Compound & Symmetry & Theory & Remark & Energy of mixing from In2SbBi and Al2SbBi in the P4mm structure [meV/atom] \\
\hline
AlInSbBi & Pmm2 & DFT-LDA & doubtful: it includes the strain energy of another functional's geometry & 37.83 \\